formula & symmetry & method & remark & ΔH$_{f}$ [eV atom⁻¹] \\
\hline
SnCoPtMn & #216 & LDA & doubtful: it includes the strain energy of another functional's geometry & -0.01 \\